First-principles data

formula	symmetry	method	remark	result
W₂₄Mo₃TcGeAs	P4mm	DFT (r2SCAN)	-	energy above the lowest-energy combination of other phases 37 meV atom⁻¹; density of states at the Fermi level 0.41 per eV per atom
Pb₂HfO₆	Pbcn	DFT (r2SCAN)	-	energy above the lowest-energy combination of other phases 27 meV atom⁻¹; cohesive energy 5.11 eV atom⁻¹
NaLi₅Mg₂V₈B₁₈F₂	P3m1	DFT (r2SCAN)	-	energy above the lowest-energy combination of other phases 28 meV atom⁻¹
Cs₂Cd₂O₃	C2/m	DFT (r2SCAN)	-	energy above the lowest-energy combination of other phases 12 meV atom⁻¹
Sr15Co2Sc2Ti6O35	P-1	DFT (r2SCAN)	-	energy above the lowest-energy combination of other phases 11 meV atom⁻¹
Ba₂AuN	R3̄m	DFT (r2SCAN)	with spin-orbit coupling	energy above the lowest-energy combination of other phases 55 meV atom⁻¹
ScTe2	P-3m1	r2SCAN+D4	-	energy above the lowest-energy combination of other phases 163 meV atom⁻¹
MgW₆O₁₂	R3̄	DFT (r2SCAN)	-	energy above the lowest-energy combination of other phases 45 meV atom⁻¹
AgBi23Al8O48	Pm	r2SCANh	with spin-orbit coupling	energy above the lowest-energy combination of other phases 116 meV atom⁻¹
Hf₅Sn₂B₈	P3̄m1	DFT (r2SCAN)	with spin-orbit coupling	energy above the lowest-energy combination of other phases 51 meV atom⁻¹
Au₃Ti₆N₄	P3̄1m	DFT (r2SCAN)	with spin-orbit coupling	energy above the lowest-energy combination of other phases 45 meV atom⁻¹
V₃Ni₉Cu₂	Cmmm	DFT (r2SCAN)	-	energy above the lowest-energy combination of other phases 37 meV atom⁻¹; density of states at the Fermi level 0.55 per eV per atom
Sc₃SiB₆	Pmma	DFT (r2SCAN)	-	energy above the lowest-energy combination of other phases 60 meV atom⁻¹; density of states at the Fermi level 0.28 per eV per atom
LiTiW₃Si₈N₁₆	P6₃/mmc	DFT (r2SCAN)	-	energy above the lowest-energy combination of other phases 96 meV atom⁻¹; cohesive energy 6.08 eV atom⁻¹
Pb₂InTe₂Br	Immm	r2SCAN+rVV10	-	energy above the lowest-energy combination of other phases 42 meV atom⁻¹
Zn₂Be₈Se₇S₃	P1	r2SCAN+rVV10	-	energy above the lowest-energy combination of other phases 26 meV atom⁻¹
HfSn6O8	R-3	DFT (r2SCAN)	with spin-orbit coupling	energy above the lowest-energy combination of other phases 94 meV atom⁻¹
MgZn₂In₃Al₄SnSbN₁₂	P1	DFT (r2SCAN)	-	energy above the lowest-energy combination of other phases 48 meV atom⁻¹
Cu₁₁Hg₆ZnSn₅BTe₂₄	P1	HSEsol	with spin-orbit coupling	energy above the lowest-energy combination of other phases 21 meV atom⁻¹
Ca₃CrO₅	P4/nmm	r2SCAN+U	-	energy above the lowest-energy combination of other phases 58 meV atom⁻¹
Sc2Hf14Ga5C10Br	P-6m2	DFT (r2SCAN)	-	energy above the lowest-energy combination of other phases 34 meV atom⁻¹; density of states at the Fermi level 0.21 per eV per atom
WTeSe	P6₃mc	r2SCAN+rVV10	with spin-orbit coupling	energy above the lowest-energy combination of other phases 51 meV atom⁻¹
Ba₇Cu₈PtSi₁₆O₄₈	P1	hybrid DFT (HSE06)	-	energy above the lowest-energy combination of other phases 24 meV atom⁻¹
Ca₄H₅(NH)(NH₂)	Cm	DFT (r2SCAN)	-	energy above the lowest-energy combination of other phases 50 meV atom⁻¹